Relaxed structures from a DFT study of CO adsorbed on fluorinated bixbyite In2O3(111), with 10.1 F per nm²

They can include metastable forms and reference structures, such as a clean host or a free molecule. Learned potentials proposed many of the starting structures, and made any amorphous part.

A slab (CF18In48O64), relaxed in r2SCAN+rVV10 with the first 40 atoms held:
131
Lattice="14.3236 0 0 -7.1618 12.4046 0 0 0 26" pbc="T T F"
O -0.072 6.263 5
O 1.769 9.211 5
O -1.705 9.331 5
O 3.417 6.011 5.369
O -3.668 6.436 5.37
O 0.243 12.359 5.369
O 10.505 0.03 5.508
O 8.788 2.981 5.468
O 1.933 3.287 5.507
O 5.347 3.3 5.468
O 7.343 6.12 5.468
O 9.039 9.083 5.508
In -0.003 8.268 5.784
In 6.966 1.944 5.857
In 9.152 5.06 5.857
In 5.36 5.396 5.857
In -1.804 5.543 5.966
In 3.259 8.071 5.965
In -1.462 11.191 5.966
In 10.611 2.016 6.104
In 3.6 2.203 6.105
In 1.517 5.307 6.093
In 7.268 8.181 6.105
In -3.327 8.433 6.094
In 1.802 11.065 6.093
In 0.326 2.225 6.333
In -5.4 11.005 6.333
In 5.066 11.575 6.333
O 1.904 0.682 6.372
O 12.775 1.308 6.37
O 6.798 10.41 6.373
O 5.116 0.781 6.595
O 11.085 4.04 6.595
O 5.277 7.579 6.595
O -0.346 4.232 6.854
O 3.665 9.989 6.854
O -3.326 10.585 6.854
O 1.596 7.308 7.069
O -1.633 7.364 7.07
O 0.03 10.133 7.069
O 7.236 2.194 7.917
O 5.44 5.054 7.934
O 8.796 5.15 7.928
O 10.557 1.805 8.212
O 3.437 2.382 8.215
O 7.471 8.17 8.242
O 1.908 4.917 8.363
O -3.934 8.281 8.353
O 1.974 11.6 8.35
O 0.316 1.998 8.503
O -5.608 11.152 8.486
O 5.311 11.672 8.468
In 5.36 1.288 8.735
In 12.586 1.345 8.781
In 10.511 4.031 8.77
In 5.621 7.088 8.802
In 6.871 10.195 8.83
In 2.059 0.848 8.859
In 7.161 4.077 8.947
In 0.012 4.186 8.988
In -3.585 10.288 8.97
In 3.56 10.319 8.977
In 8.733 1.139 9.092
In 3.778 4.304 9.12
In 1.764 6.991 9.117
In -2.084 7.372 9.125
In 0.242 10.47 9.147
In 8.939 6.934 9.171
O 5.196 9.046 9.535
O -3.228 12.335 9.485
O -1.937 3.394 9.551
O -0.284 6.326 9.591
O -1.598 9.46 9.573
O 6.845 0.099 9.669
O 3.809 6.485 9.738
O 1.819 9.052 9.73
O 10.788 5.905 9.785
O 5.476 3.099 9.893
O 8.9 3.201 9.927
O 7.081 5.896 9.984
O 12.79 0.931 10.883
O 1.829 0.881 10.989
O 7.192 10.469 10.954
O 3.729 10.776 11.046
O 0.18 4.047 11.136
O -3.841 10.196 11.113
O 9.084 0.793 11.159
O 3.304 4.184 11.205
O 8.857 7.532 11.226
F 1.7 6.47 11.306
O -2.04 7.447 11.52
O 0.14 10.545 11.535
In -1.576 2.94 11.677
F 5.826 7.384 11.669
In -1.761 9.471 11.747
In -3.619 12.258 11.686
In 0.124 0.034 11.834
In -0.364 6.175 11.78
In 5.335 9.495 11.759
In 7.135 0.192 11.865
In 3.782 6.385 11.921
In 1.984 9.559 11.921
O 5.221 1.044 12.034
In 9.117 2.85 12.045
In 4.931 3.074 11.955
In 10.918 0.168 12.085
F 7.025 3.499 12.062
In 7.415 5.922 12.077
In 10.526 6.451 12.059
In 8.762 9.392 12.17
F -2.145 4.928 12.325
O 9.235 4.881 12.341
O 3.596 8.398 12.442
F 0.279 8.159 12.547
O 11.043 2.194 12.616
In 1.702 3.758 12.551
F 5.38 5.134 12.687
F 0.107 2.05 12.928
F -2.188 11.044 13.005
F -5.423 11.464 12.998
F 5.566 11.671 12.974
F 3.166 2.466 13.248
F -3.947 8.495 13.219
F 6.92 9.282 13.2
F 2.389 11.274 13.218
F 7.924 1.493 13.334
F 0.281 5.106 13.475
F 2.839 5.337 13.492
F 7.832 6.78 13.822
C 10.549 6.175 14.54
O 10.357 6.022 15.633

A slab (CF18In48O64), relaxed in r2SCAN+rVV10 with the first 40 atoms held:
131
Lattice="14.3236 0 0 -7.1618 12.4046 0 0 0 26" pbc="T T F"
O -0.072 6.263 5
O 1.769 9.211 5
O -1.705 9.331 5
O 3.417 6.011 5.369
O -3.668 6.436 5.37
O 0.243 12.359 5.369
O 10.505 0.03 5.508
O 8.788 2.981 5.468
O 1.933 3.287 5.507
O 5.347 3.3 5.468
O 7.343 6.12 5.468
O 9.039 9.083 5.508
In -0.003 8.268 5.784
In 6.966 1.944 5.857
In 9.152 5.06 5.857
In 5.36 5.396 5.857
In -1.804 5.543 5.966
In 3.259 8.071 5.965
In -1.462 11.191 5.966
In 10.611 2.016 6.104
In 3.6 2.203 6.105
In 1.517 5.307 6.093
In 7.268 8.181 6.105
In -3.327 8.433 6.094
In 1.802 11.065 6.093
In 0.326 2.225 6.333
In -5.4 11.005 6.333
In 5.066 11.575 6.333
O 1.904 0.682 6.372
O 12.775 1.308 6.37
O 6.798 10.41 6.373
O 5.116 0.781 6.595
O 11.085 4.04 6.595
O 5.277 7.579 6.595
O -0.346 4.232 6.854
O 3.665 9.989 6.854
O -3.326 10.585 6.854
O 1.596 7.308 7.069
O -1.633 7.364 7.07
O 0.03 10.133 7.069
O 7.238 2.195 7.918
O 5.432 5.051 7.934
O 8.792 5.146 7.925
O 10.558 1.808 8.213
O 3.435 2.374 8.216
O 7.465 8.17 8.238
O 1.978 11.608 8.349
O 1.905 4.916 8.36
O -3.933 8.281 8.354
O 0.317 1.997 8.506
O -5.605 11.149 8.489
O 5.313 11.675 8.468
In 5.358 1.284 8.736
In 12.587 1.347 8.785
In 10.51 4.029 8.765
In 5.614 7.085 8.806
In 6.871 10.195 8.832
In 2.059 0.843 8.867
In 7.156 4.073 8.949
In 0.012 4.186 8.989
In -3.583 10.283 8.976
In 3.562 10.323 8.976
In 8.736 1.147 9.097
In 3.772 4.3 9.122
In 1.761 6.993 9.118
In -2.08 7.377 9.122
In 0.25 10.481 9.143
In 8.927 6.933 9.156
O 5.193 9.047 9.531
O -3.225 12.325 9.495
O -1.938 3.396 9.552
O -0.285 6.326 9.59
O -1.587 9.466 9.569
O 6.849 0.107 9.671
O 3.799 6.482 9.739
O 1.822 9.057 9.728
O 10.783 5.908 9.773
O 5.471 3.092 9.895
O 8.904 3.214 9.936
O 7.073 5.888 9.979
O 12.795 0.935 10.888
O 1.836 0.865 10.996
O 7.194 10.466 10.954
O 3.736 10.783 11.046
O 0.174 4.051 11.138
O -3.825 10.167 11.133
O 9.092 0.808 11.162
O 3.286 4.171 11.198
O 8.821 7.528 11.202
F 1.689 6.492 11.314
O -2.045 7.45 11.501
O 0.163 10.567 11.528
F 5.804 7.379 11.642
In -1.575 2.947 11.682
In -1.708 9.466 11.741
In -3.611 12.238 11.695
In 0.127 0.027 11.838
In -0.373 6.174 11.783
In 5.338 9.491 11.759
In 7.145 0.212 11.867
In 3.772 6.387 11.921
In 1.996 9.575 11.918
O 5.222 1.038 12.045
In 4.923 3.07 11.956
F 7.031 3.513 12.048
In 10.518 6.45 12
In 10.925 0.176 12.087
In 9.127 2.876 12.058
In 7.399 5.918 12.076
In 8.768 9.374 12.17
F -2.161 4.943 12.322
O 9.243 4.912 12.376
O 3.594 8.403 12.445
F 0.245 8.185 12.534
O 11.047 2.203 12.619
In 1.697 3.756 12.557
F 5.352 5.117 12.666
F 0.114 2.051 12.927
F -2.177 11.018 13.01
F -5.415 11.442 13
F 5.572 11.673 12.977
F -4.019 8.324 13.229
F 6.926 9.27 13.193
F 2.398 11.288 13.22
F 7.931 1.517 13.334
F 3.167 2.469 13.255
F 0.272 5.107 13.474
F 2.827 5.341 13.488
F 7.632 6.715 13.863
O 10.773 6.019 14.736
C 10.089 5.893 15.627

A slab (CF18In48O64), relaxed in r2SCAN+rVV10 with the first 40 atoms held:
131
Lattice="14.3236 0 0 -7.1618 12.4046 0 0 0 26" pbc="T T F"
O -0.072 6.263 5
O 1.769 9.211 5
O -1.705 9.331 5
O 3.417 6.011 5.369
O -3.668 6.436 5.37
O 0.243 12.359 5.369
O 10.505 0.03 5.508
O 8.788 2.981 5.468
O 1.933 3.287 5.507
O 5.347 3.3 5.468
O 7.343 6.12 5.468
O 9.039 9.083 5.508
In -0.003 8.268 5.784
In 6.966 1.944 5.857
In 9.152 5.06 5.857
In 5.36 5.396 5.857
In -1.804 5.543 5.966
In 3.259 8.071 5.965
In -1.462 11.191 5.966
In 10.611 2.016 6.104
In 3.6 2.203 6.105
In 1.517 5.307 6.093
In 7.268 8.181 6.105
In -3.327 8.433 6.094
In 1.802 11.065 6.093
In 0.326 2.225 6.333
In -5.4 11.005 6.333
In 5.066 11.575 6.333
O 1.904 0.682 6.372
O 12.775 1.308 6.37
O 6.798 10.41 6.373
O 5.116 0.781 6.595
O 11.085 4.04 6.595
O 5.277 7.579 6.595
O -0.346 4.232 6.854
O 3.665 9.989 6.854
O -3.326 10.585 6.854
O 1.596 7.308 7.069
O -1.633 7.364 7.07
O 0.03 10.133 7.069
O 7.251 2.189 7.932
O 5.395 5.024 7.939
O 8.804 5.147 7.928
O 7.448 8.189 8.242
O 10.54 1.829 8.25
O 3.464 2.377 8.255
O 1.913 4.915 8.409
O -3.919 8.277 8.37
O 1.981 11.623 8.398
O 0.312 2.001 8.529
O -5.598 11.142 8.515
O 5.31 11.669 8.489
In 5.347 1.285 8.72
In 10.532 4.038 8.742
In 5.564 7.107 8.746
In 12.584 1.345 8.791
In 6.871 10.204 8.837
In 2.056 0.841 8.873
In 7.137 4.082 8.868
In 0.01 4.186 8.995
In -3.566 10.289 8.968
In 3.561 10.317 8.974
In 8.733 1.157 9.14
In 1.764 6.99 9.125
In 8.925 6.954 9.095
In -2.068 7.377 9.119
In 0.261 10.458 9.126
In 3.78 4.292 9.174
O -3.221 12.319 9.537
O 6.844 0.104 9.645
O -1.941 3.405 9.589
O -0.29 6.33 9.626
O 5.195 9.042 9.585
O -1.577 9.458 9.589
O 1.822 9.047 9.747
O 10.751 5.911 9.823
O 3.815 6.48 9.782
O 7.034 5.912 9.892
O 5.561 3.066 9.997
O 8.886 3.283 9.968
O 12.742 0.929 10.93
O 1.809 0.84 11.016
O 7.168 10.441 11.016
O -3.834 10.1 11.144
O 3.687 10.819 11.051
O 0.179 4.062 11.184
O 8.758 7.512 11.196
O 8.98 0.901 11.349
O 3.365 4.188 11.279
F 1.702 6.453 11.363
O -2.054 7.451 11.574
O 0.17 10.598 11.551
In -1.564 2.95 11.706
In -3.677 12.164 11.719
In 7.027 0.24 11.767
In -0.374 6.175 11.81
F 5.8 7.314 11.835
In -1.654 9.462 11.752
In 5.308 9.516 11.763
In 0.096 0.035 11.859
In 7.404 5.987 11.905
In 1.997 9.597 11.928
In 4.937 2.969 12.015
In 9.201 2.991 12.01
In 3.778 6.37 11.959
In 10.506 6.438 11.966
In 10.905 0.19 12.119
In 8.769 9.389 12.149
O 5.132 0.932 12.162
F -2.224 4.938 12.401
O 3.6 8.412 12.435
F 0.264 8.2 12.542
F 7.168 2.574 12.599
In 1.719 3.775 12.59
F 5.69 4.896 12.63
O 9.08 5.003 12.578
O 11.03 2.237 12.661
F 0.084 2.035 12.966
F -5.449 11.41 13.047
F 5.548 11.594 13.002
F -2.26 10.895 13.091
F 3.152 2.47 13.319
F -4.268 8.113 13.346
F 6.972 9.079 13.252
F 2.431 11.309 13.291
F 0.328 5.146 13.517
F 2.96 5.312 13.561
F 7.351 6.655 14.393
O 5.202 7.181 14.677
C 6.328 7.332 14.957
F 6.835 8.087 15.882
